Computed values

compound, symmetry, theory, ΔEf [eV per atom]
CaFCl, P63/mmc, SevenNet-l3i5 (machine-learned potential), -3.14